Calculated properties

AlAgO2 in Pna21, under an applied pressure of 8 GPa by r2SCAN+D3(BJ) => relative enthalpy ΔH vs. the I4mm polymorph -794.4 meV per atom